## tetragonal Ta4N3 (I4/mmm), uniaxial [001] strain of +1.6%
LDA results
DOS near EF (about ±0.2 eV): 0.324 states/eV per atom
elastic strain energy: 5.730 meV per atom
uniaxial normal stress (compression negative): 9.841 GPa

## rhombohedral CoZnSn2O6 (R3)
PBEsol results
DOS near EF (about ±0.2 eV): 0.289 states/eV per atom
spin polarisation near the Fermi level: -97.33 %
maximum spin magnetic moment on a single atom: 2.526 μ_B

## tetragonal Ti4NiCu (P4/mmm)
LAK results
DOS near EF (about ±0.2 eV): 0.626 states/eV per atom

## TiIrRhCu (Pmmm)
SOGGA11 results
DOS near EF (about ±0.2 eV): 0.917 states/eV per atom
avg. Fermi velocity vF: 2.752 10⁵ m/s

## orthorhombic HgPb3S2Se2 (Pmm2)
PBEsol results
DOS near EF (about ±0.2 eV): 0.099 states/eV per atom

## anti-CdI2-type Ti2O (P-3m1), +1.5% shear strain between [11-20] and [1-100]
BEEF-vdW results
DOS near EF (about ±0.2 eV): 0.360 states/eV per atom
avg. Fermi velocity vF: 3.757 10⁵ m/s
elastic strain energy: 0.936 meV per atom
shearing stress (τ): 1.752 GPa

## tetragonal LaCoP (I4_1md), +1.6% (001) biaxial strain
r2SCAN+SOC results
DOS near EF (about ±0.2 eV): 1.051 states/eV per atom
elastic strain energy: 5.464 meV per atom
average of the two in-plane principal stresses (tension taken as positive): 2.718 GPa

## tetragonal La2Ni4ZnGe3 (P-4m2), fixed La2Rh4ZnGe3 cell
HSE06 results
DOS near EF (about ±0.2 eV): 0.459 states/eV per atom